Calculated properties

At the r²SCAN level, CoNi2AgAl4 (space group P4/mmm, no. 123) shows a resistivity from phonons at 300 K (in the basal plane) of 11.76 μΩ cm, a resistivity from phonons at 300 K (along c) of 13.01 μΩ cm, an electron-phonon coupling constant λ of 0.408 and an electrons' mean free path at 300 K of 10.85 nm.

According to r²SCAN, Ta3B2 (space group P4/mbm) has a resistivity from phonons at 300 K (in the basal plane) of 11.36 μΩ cm, a resistivity from phonons at 300 K (along c) of 6.665 μΩ cm, an electron-phonon coupling constant λ of 0.206 and an electrons' mean free path at 300 K of 17.45 nm.

At the GGA-PBEsol level, LaY4Cu (space group P4/mmm, no. 123) (cell parameters taken from LaY4Ag) shows a resistivity from phonons at 300 K (in the basal plane) of 72.09 μΩ cm, a resistivity from phonons at 300 K (along c) of 205.5 μΩ cm, an electron-phonon coupling constant λ of 0.801 and an electrons' mean free path at 300 K of 1.593 nm.

According to r²SCAN, SrIrSi (space group P4/nmm, no. 129) has a resistivity from phonons at 300 K (in the basal plane) of 27.89 μΩ cm, a resistivity from phonons at 300 K (along c) of 16.96 μΩ cm, an electron-phonon coupling constant λ of 0.247 and an electrons' mean free path at 300 K of 9.757 nm.

According to GGA-PBEsol, Sc2CS (space group P63/mmc, no. 194) (remark: doubtful) has a resistivity from phonons at 300 K (in the basal plane) of 53.23 μΩ cm, a resistivity from phonons at 300 K (along c) of 104.1 μΩ cm, an electron-phonon coupling constant λ of 0.149 and an electrons' mean free path at 300 K of 14.80 nm.

At the r²SCAN level, LaAu2AgZn2 (space group P-3m1, no. 164) (cell parameters taken from SrAu2AgZn2) shows a resistivity from phonons at 300 K (in the basal plane) of 30.54 μΩ cm, a resistivity from phonons at 300 K (along c) of 98.95 μΩ cm, an electron-phonon coupling constant λ of 1.037 and an electrons' mean free path at 300 K of 3.790 nm.

According to r²SCAN, AuZn3 (space group P63/mmc, no. 194) has a resistivity from phonons at 300 K (in the basal plane) of 6.227 μΩ cm, a resistivity from phonons at 300 K (along c) of 5.953 μΩ cm, an electron-phonon coupling constant λ of 0.381 and an electrons' mean free path at 300 K of 15.82 nm.

At the GGA-PBEsol level, PtPd3 (space group I4/mmm, no. 139) shows a resistivity from phonons at 300 K (in the basal plane) of 10.57 μΩ cm, a resistivity from phonons at 300 K (along c) of 13.03 μΩ cm, an electron-phonon coupling constant λ of 0.395 and an electrons' mean free path at 300 K of 5.561 nm.

At the GGA-PBEsol level, ScPdGe (space group P-62m, no. 189) shows a resistivity from phonons at 300 K (in the basal plane) of 64.39 μΩ cm, a resistivity from phonons at 300 K (along c) of 29.84 μΩ cm, an electron-phonon coupling constant λ of 0.560 and an electrons' mean free path at 300 K of 3.423 nm.

According to r²SCAN, Ti3Au2Ga (space group P4/mmm, no. 123) (cell parameters taken from Ti3Pt2Ga) has a resistivity from phonons at 300 K (in the basal plane) of 17.57 μΩ cm, a resistivity from phonons at 300 K (along c) of 43.49 μΩ cm, an electron-phonon coupling constant λ of 0.491 and an electrons' mean free path at 300 K of 4.376 nm.

At the GGA-PBEsol level, Si3C (space group P-4m2, no. 115) (-0.8% equibiaxial strain in (001)) shows a resistivity from phonons at 300 K (in the basal plane) of 51.84 μΩ cm, a resistivity from phonons at 300 K (along c) of 97.66 μΩ cm, an electron-phonon coupling constant λ of 0.359 and an electrons' mean free path at 300 K of 6.771 nm.

According to GGA-PBEsol, TiAuZn4 (space group P6/mmm, no. 191) (cell parameters taken from ZrAuZn4) has a resistivity from phonons at 300 K (in the basal plane) of 34.01 μΩ cm, a resistivity from phonons at 300 K (along c) of 20.86 μΩ cm, an electron-phonon coupling constant λ of 0.479 and an electrons' mean free path at 300 K of 4.560 nm.

At the r²SCAN level, Hf3TiC2Ge2 (space group P3m1, no. 156) shows a resistivity from phonons at 300 K (in the basal plane) of 25.85 μΩ cm, a resistivity from phonons at 300 K (along c) of 34.87 μΩ cm, an electron-phonon coupling constant λ of 0.560 and an electrons' mean free path at 300 K of 5.437 nm.

At the r²SCAN level, SrMg2Zn2Ga2 (space group R-3m, no. 166) shows a resistivity from phonons at 300 K (in the basal plane) of 13.23 μΩ cm, a resistivity from phonons at 300 K (along c) of 43.25 μΩ cm, an electron-phonon coupling constant λ of 0.299 and an electrons' mean free path at 300 K of 12.84 nm.

According to r²SCAN, Ti2MoAl (space group P4/mmm, no. 123) has a resistivity from phonons at 300 K (in the basal plane) of 23.73 μΩ cm, a resistivity from phonons at 300 K (along c) of 39.98 μΩ cm, an electron-phonon coupling constant λ of 0.469 and an electrons' mean free path at 300 K of 5.271 nm.

At the r²SCAN level, LaZnGa (space group P4/nmm) shows a resistivity from phonons at 300 K (in the basal plane) of 28.59 μΩ cm, a resistivity from phonons at 300 K (along c) of 114.8 μΩ cm, an electron-phonon coupling constant λ of 0.323 and an electrons' mean free path at 300 K of 7.341 nm.

At the GGA-PBEsol level, MgY2Cu (space group P4/mmm) (on the lattice of MgY2Ag) shows a resistivity from phonons at 300 K (in the basal plane) of 56.58 μΩ cm, a resistivity from phonons at 300 K (along c) of 88.37 μΩ cm, an electron-phonon coupling constant λ of 0.604 and an electrons' mean free path at 300 K of 2.524 nm.

According to r²SCAN, TiRh2Ga (space group I4/mmm, no. 139) has a resistivity from phonons at 300 K (in the basal plane) of 136.5 μΩ cm, a resistivity from phonons at 300 K (along c) of 10.96 μΩ cm, an electron-phonon coupling constant λ of 0.419 and an electrons' mean free path at 300 K of 9.822 nm.

According to r²SCAN, MgRu2ZnGa2 (space group P-3m1) has a resistivity from phonons at 300 K (in the basal plane) of 19.03 μΩ cm, a resistivity from phonons at 300 K (along c) of 75.19 μΩ cm, an electron-phonon coupling constant λ of 0.436 and an electrons' mean free path at 300 K of 5.869 nm.

According to r²SCAN, Zr2Nb2VN5 (space group P3m1, no. 156) (cell parameters taken from Ta2Nb2VN5) has a resistivity from phonons at 300 K (in the basal plane) of 24.96 μΩ cm, a resistivity from phonons at 300 K (along c) of 129.7 μΩ cm, an electron-phonon coupling constant λ of 0.360 and an electrons' mean free path at 300 K of 7.273 nm.

At the GGA-PBEsol level, YCu2Ge2 (space group I4/mmm, no. 139) shows a resistivity from phonons at 300 K (in the basal plane) of 12.83 μΩ cm, a resistivity from phonons at 300 K (along c) of 12.79 μΩ cm, an electron-phonon coupling constant λ of 0.262 and an electrons' mean free path at 300 K of 14.08 nm.

According to r²SCAN, Ta3In (space group P4/mmm) (+2.4% uniaxial strain along [001]) has a resistivity from phonons at 300 K (in the basal plane) of 22.06 μΩ cm, a resistivity from phonons at 300 K (along c) of 63.87 μΩ cm, an electron-phonon coupling constant λ of 0.351 and an electrons' mean free path at 300 K of 6.280 nm.

At the r²SCAN level, Au2Ni3Sn2 (space group R-3m, no. 166) shows a resistivity from phonons at 300 K (in the basal plane) of 10.94 μΩ cm, a resistivity from phonons at 300 K (along c) of 19.63 μΩ cm, an electron-phonon coupling constant λ of 0.332 and an electrons' mean free path at 300 K of 8.396 nm.

According to r²SCAN, VCuAl (space group I4mm, no. 107) has a resistivity from phonons at 300 K (in the basal plane) of 21.61 μΩ cm, a resistivity from phonons at 300 K (along c) of 49.07 μΩ cm, an electron-phonon coupling constant λ of 0.313 and an electrons' mean free path at 300 K of 5.622 nm.

According to GGA-PBEsol, Zn5AuCu2 (space group I4/mmm, no. 139) (remark: doubtful) has a resistivity from phonons at 300 K (in the basal plane) of 5.320 μΩ cm, an electron-phonon coupling constant λ of 0.335 and an electrons' mean free path at 300 K of 17.02 nm.

At the GGA-PBEsol level, Sr4As2N (space group I4/mmm, no. 139) (remark: doubtful) shows a resistivity from phonons at 300 K (in the basal plane) of 52.96 μΩ cm, a resistivity from phonons at 300 K (along c) of 111.7 μΩ cm, an electron-phonon coupling constant λ of 0.268 and an electrons' mean free path at 300 K of 6.572 nm.

According to r²SCAN, MAX-phase Ti2GaN has a resistivity from phonons at 300 K (in the basal plane) of 21.09 μΩ cm, a resistivity from phonons at 300 K (along c) of 24.14 μΩ cm, an electron-phonon coupling constant λ of 0.294 and an electrons' mean free path at 300 K of 7.583 nm.

According to GGA-PBEsol, Pd4CuIn3 (space group P4/mmm) (on the lattice of Pd4CuAl3) has a resistivity from phonons at 300 K (in the basal plane) of 4.515 μΩ cm, a resistivity from phonons at 300 K (along c) of 5.553 μΩ cm, an electron-phonon coupling constant λ of 0.214 and an electrons' mean free path at 300 K of 24.40 nm.

At the r²SCAN level, Ni5SnSb (space group P4/mmm, no. 123) shows a resistivity from phonons at 300 K (in the basal plane) of 18.82 μΩ cm, a resistivity from phonons at 300 K (along c) of 12.87 μΩ cm, an electron-phonon coupling constant λ of 0.221 and an electrons' mean free path at 300 K of 8.836 nm.

According to r²SCAN, TaNi2Ga (space group P4/mmm, no. 123) (cell parameters taken from VNi2Ga) has a resistivity from phonons at 300 K (in the basal plane) of 9.713 μΩ cm, a resistivity from phonons at 300 K (along c) of 12.12 μΩ cm, an electron-phonon coupling constant λ of 0.395 and an electrons' mean free path at 300 K of 8.062 nm.

According to r²SCAN, Pd5In (space group P-62m, no. 189) (cell parameters taken from Ag5In) (remark: doubtful) has a resistivity from phonons at 300 K (in the basal plane) of 15.17 μΩ cm, a resistivity from phonons at 300 K (along c) of 22.94 μΩ cm, an electron-phonon coupling constant λ of 0.257 and an electrons' mean free path at 300 K of 10.26 nm.

According to r²SCAN, Ta3NbW2C3 (space group P3m1, no. 156) has a resistivity from phonons at 300 K (in the basal plane) of 21.52 μΩ cm, a resistivity from phonons at 300 K (along c) of 23.30 μΩ cm, an electron-phonon coupling constant λ of 0.379 and an electrons' mean free path at 300 K of 7.292 nm.